{"formula": "polar o-phase of ZrO2 (Pca2₁)", "case": "lattice-matched to the polar phase's (011) plane under 0% biaxial strain, in its own preferred orientation by energy", "xc": "r2SCAN+rVV10", "average AIM (Bader) charge of Zr [e]": 2.69, "average AIM (Bader) charge of O [e]": -1.35}